Compound & Symmetry & System & Method & Calculated band gap Eg [eV] \\
\hline
MgRuCoSi(110) & No. 216 & 8.2 Å thin film & r2SCAN+rVV10 & 0.0 \\